DFT results

PBEsol gives a substitutional Pt impurity at the Fe site (next to 3 Fe and 5 Si) in Fe11 Si5 (space group Pm-3m) (1 in 22) a substitution energy of 0.39 eV.